Calculated properties

crystal & symmetry & method & refractive index at long wavelengths & electronic permittivity & refractive index at 589 nm & birefringence at long wavelengths & birefringence at 589 nm & Abbe number \\
\hline
C$_{12}$H$_{32}$S$_2$Si$_4$ & P-1 & r²SCAN+rVV10 shifted to the HSE06 gap & 1.68 & 2.82 & 1.70 & 0.062 & 0.066 & 42 \\